We ran a mean-field microkinetic model on optB88-vdW//rev-vdW-DF2 (worse than guessing on published processes) on thermal ALD of Ni2Si on Ni-terminated δ-Ni2Si(100) (axes b < a < c) from Ni(iPr-amd)2, then SiCl4, then H2 (doses: 10 Pa for 2 s then 100 Pa for 10 s then 100 Pa for 10 s, with 5 s purges, iPr-amd: N,N'-diisopropylacetamidinate) (remark: this model missed its lab check; growth from the precursor alone may be false; the model has no sink for the precursor's carbon, so any that stays limits growth; unlimited, CVD-like growth from an endless supply of gas, off the film's composition, with solid C favoured) and found that its net growth per cycle of silicon at a deposition temperature of 100 °C is 0.0097 atoms/nm².

We ran a mean-field microkinetic model on r2SCAN+rVV10//rev-vdW-DF2 (worse than guessing on published processes) on thermal ALD of Ti5Si3 on Si/Ti-terminated Ti5Si3(0001) from TiCpCl3, then Si3H8 (doses: 10 Pa for 2 s then 100 Pa for 10 s, with 5 s purges) (remark: this model missed its lab check; the model has no sink for the precursor's carbon, so any that stays limits growth; no growth of Ti5Si3, with solid SiC favoured; that may be false, as this functional puts deposition too far uphill) and found that its net growth per cycle of silicon at a deposition temperature of 300 °C is 0.00 atoms/nm², its net growth per cycle of titanium at a deposition temperature of 300 °C is 0.00 atoms/nm², its net growth per cycle of silicon at a deposition temperature of 400 °C is 0.00 atoms/nm² and its net growth per cycle of titanium at a deposition temperature of 400 °C is 0.00 atoms/nm².